Simulation summary

Formula & Symmetry & Theory & Result \\
\hline
SbCNCl$_6$ & Cmc2$_1$ & r²SCAN+D4 & crystallographic density D$_x$ 2.34 g/cm3; ΔE vs. competing phases 131 meV atom⁻¹ \\
KEu$_2$F$_7$ & Cmmm & r²SCAN & crystallographic density D$_x$ 4.35 g/cm3 \\
SrCr2O4 & P2/c & r²SCAN+U & crystallographic density D$_x$ 4.82 g/cm3; ΔE vs. competing phases 19 meV atom⁻¹ \\
EuB$_2$O$_3$F$_2$ & Pnc2 & r²SCAN & crystallographic density D$_x$ 5.55 g/cm3; ΔE vs. competing phases 60 meV atom⁻¹; cohesive energy of the solid 6.21 eV/atom \\
Rb5Nb4VO15 & P4 & r²SCAN+rVV10 & crystallographic density D$_x$ 4.72 g/cm3; ΔE vs. competing phases 35 meV atom⁻¹; cohesive energy of the solid 5.85 eV/atom \\
CPNF$_2$ & P2$_1$/m & r²SCAN+rVV10 & crystallographic density D$_x$ 2.05 g/cm3; ΔE vs. competing phases 605 meV atom⁻¹; cohesive energy of the solid 4.53 eV/atom \\
MnCoCuF6 & C2/c & r²SCAN+U & crystallographic density D$_x$ 4.56 g/cm3; ΔE vs. competing phases 57 meV atom⁻¹ \\
ZrFe$_4$P$_2$ & P4$_2$/mnm & r²SCAN & crystallographic density D$_x$ 6.96 g/cm3; ΔE vs. competing phases -23 meV atom⁻¹; cohesive energy of the solid 5.06 eV/atom; total DOS at the Fermi energy 0.54 per eV per atom \\